Calculations on RhRb3H6 [Fm-3m, cubic] with PBEsol yield a lowest optical phonon at the zone centre (negative if imaginary) of 77.39 cm⁻¹, a mean electronic relative permittivity of 3.559, a long-wavelength refractive index (mean over directions) of 1.887 and a birefringence (extraordinary less ordinary index) of 0.000.